Computed values

Br2 Cd3 Se2 (P-4m2)
functional: r2SCAN+D4
magnetic moment per atom: 0.0 Bohr magnetons per atom

SrCuSeF (P4/nmm)
functional: hybrid DFT (HSE06)
magnetic moment per atom: 0.0 Bohr magnetons per atom

Ca4 H12 Mg1 Rh3 (Im-3m)
functional: DFT (r2SCAN)
magnetic moment per atom: 0.0 Bohr magnetons per atom

Mo5Ge3C (P63/mcm)
functional: DFT (r2SCAN)
magnetic moment per atom: 0.0 Bohr magnetons per atom

double perovskite Ba2MgWO6 (Fm-3m)
functional: r2SCAN+U
magnetic moment per atom: 0.0 Bohr magnetons per atom

Cl10 K7 Na3 (Cmmm)
functional: DFT-PBEsol
magnetic moment per atom: 0.0 Bohr magnetons per atom

B3 O6 Y1 (C2/c)
functional: r2SCAN+rVV10
magnetic moment per atom: 0.0 Bohr magnetons per atom

Bi1 Br2 F6 Ta1 (C2)
functional: r2SCAN+rVV10
magnetic moment per atom: 0.0 Bohr magnetons per atom

Ag1 Cu4 Zr1 (F-43m)
functional: DFT (r2SCAN)
magnetic moment per atom: 0.0 Bohr magnetons per atom

cubic perovskite CsCaBr<sub>3</sub> (Pm-3m)
functional: r2SCAN+rVV10
magnetic moment per atom: 0.0 Bohr magnetons per atom

Ba2 Bi1 Nb1 O6 (R-3)
functional: hybrid DFT (HSE06)
magnetic moment per atom: 0.0 Bohr magnetons per atom

Si3 Sn1 Sr4 (Pmm2)
functional: DFT (r2SCAN)
magnetic moment per atom: 0.0 Bohr magnetons per atom

B4 Nb1 W2 (Immm)
functional: DFT (r2SCAN)
magnetic moment per atom: 0.0 Bohr magnetons per atom

LiPdBi (F-43m)
functional: r2SCAN+rVV10
magnetic moment per atom: 0.0 Bohr magnetons per atom

Ca1 H1 N1 (I4mm)
functional: r2SCAN+rVV10
magnetic moment per atom: 0.0 Bohr magnetons per atom

Tl3(BH4)Cl2 (Amm2)
functional: vdW-DF-cx
magnetic moment per atom: 0.0 Bohr magnetons per atom

Hg1 O2 Sr1 (R-3m)
functional: DFT (r2SCAN)
magnetic moment per atom: 0.0 Bohr magnetons per atom

F12 Hg3 K2 Sn2 (C2/m)
functional: DFT (r2SCAN)
magnetic moment per atom: 0.0 Bohr magnetons per atom

Au1 Mg1 N1 (F-43m)
functional: DFT (r2SCAN)
magnetic moment per atom: 0.0 Bohr magnetons per atom

As1 Be1 Cs1 (Imma)
functional: DFT (r2SCAN)
magnetic moment per atom: 0.0 Bohr magnetons per atom

Ca4 Ge1 O6 (R-3c)
functional: DFT (r2SCAN)
magnetic moment per atom: 0.0 Bohr magnetons per atom

N1 O1 P1 Th2 (Amm2)
functional: hybrid DFT (HSE06)
magnetic moment per atom: 0.0 Bohr magnetons per atom

Al1 Li1 S4 Si1 (P222)
functional: r2SCANh
magnetic moment per atom: 0.0 Bohr magnetons per atom

Ag4 Sr3 Te1 (R-3m)
functional: r2SCAN+rVV10
magnetic moment per atom: 0.0 Bohr magnetons per atom

La1 Rh2 Si2 (I4/mmm)
functional: DFT-PBEsol
magnetic moment per atom: 0.0 Bohr magnetons per atom

ThPtP (P-6m2)
functional: DFT-PBEsol
magnetic moment per atom: 0.0 Bohr magnetons per atom

CaPd3Be2 (P6/mmm)
functional: DFT-PBEsol
magnetic moment per atom: 0.0 Bohr magnetons per atom

LuCoC2 (Amm2)
functional: DFT (r2SCAN)
magnetic moment per atom: 0.0 Bohr magnetons per atom

B1 K3 P2 (C2/c)
functional: r2SCAN+rVV10
magnetic moment per atom: 0.0 Bohr magnetons per atom

Bi4 Li2 Ti3 (P6<sub>3</sub>/mcm)
functional: r2SCAN+rVV10
remark: the magnetic order is undecided
magnetic moment per atom: 0.3 Bohr magnetons per atom

Br1 Cl2 Zr1 (Amm2)
functional: rev-vdW-DF2
magnetic moment per atom: 0.0 Bohr magnetons per atom

La3P2I (P-3m1)
functional: r2SCAN+rVV10
magnetic moment per atom: 0.0 Bohr magnetons per atom